Computed values

PET-OMAD-S (machine-learned potential) gives LiNbO2 (P63/mmc) (-1.5% uniaxial strain along [1-100]) an E$_{strain}$ of 2.448 meV/atom and a stress along the uniaxial loading direction (positive for tension) of -5.615 GPa.
MACE-MPA-0 (machine-learned potential) gives trigonal Ba$_{3}$CaO$_{9}$Sn$_{2}$ (P$\bar{3}$m1) (-3% biaxial strain in the (10-10) plane) an E$_{strain}$ of 15.33 meV/atom and a mean in-plane normal stress in the tension-positive convention of -5.305 GPa.
SevenNet-l3i5 (machine-learned potential) gives orthorhombic CGe$_{5}$Si$_{4}$ (Imm2) (+1% biaxial strain in the (001) plane, other dimensions held) an E$_{strain}$ of 2.153 meV/atom and a mean in-plane normal stress in the tension-positive convention of 1.726 GPa.
PET-MAD-S 1.6 (machine-learned potential) predicts that CsGaTe2 (Ama2) (+2.25% shear strain between [100] and [001]) has an E$_{strain}$ of 0.159 meV/atom and a shear stress component of 0.040 GPa.
r2SCAN predicts that Sr4Te3S (Pm-3m) (+2% uniaxial strain along [001]) has an E$_{strain}$ of 3.417 meV/atom and a stress along the uniaxial loading direction (positive for tension) of 1.504 GPa.
HSE12s+SOC predicts that hexagonal Ag$_{2}$PSbSr$_{2}$ (P$\bar{6}$m2) (+4.5% biaxial strain in the (10-10) plane) has an E$_{strain}$ of 27.39 meV/atom and a mean in-plane normal stress in the tension-positive convention of 3.432 GPa.
PBEsol gives monoclinic Cd$_{5}$HgS$_{3}$Te$_{3}$ (Cm) (-0.8% biaxial strain in the (001) plane) an E$_{strain}$ of 0.868 meV/atom and a mean in-plane normal stress in the tension-positive convention of -0.503 GPa.
r2SCAN predicts that orthorhombic In$_{3}$S$_{4}$ (Cmmm) (-2% uniaxial strain along [010]) (remark: doubtful) has an E$_{strain}$ of 2.953 meV/atom.
r2SCAN gives C15 Co$_{2}$Nb (Fd$\bar{3}$m) (-3% uniaxial strain along [001]) an E$_{strain}$ of 10.59 meV/atom and a stress along the uniaxial loading direction (positive for tension) of -8.977 GPa.
HSE06+D3(BJ) predicts that orthorhombic ordered Hf$_{0.5}$Zr$_{0.5}$Se$_{5}$ (Amm2) (-3.6% biaxial strain in the (001) plane, other dimensions held) has an E$_{strain}$ of 31.16 meV/atom and a mean in-plane normal stress in the tension-positive convention of -6.079 GPa.
PET-OMAD-S (machine-learned potential) gives WN (P63mc) (+1.6% biaxial strain in the (0001) plane) an E$_{strain}$ of 8.003 meV/atom and a mean in-plane normal stress in the tension-positive convention of 7.466 GPa.
MACE-MPA-0 (machine-learned potential) gives orthorhombic B$_{4}$CrW$_{3}$ (Imm2) (-0.75% uniaxial strain along [100]) an E$_{strain}$ of 0.769 meV/atom and a stress along the uniaxial loading direction (positive for tension) of -3.300 GPa.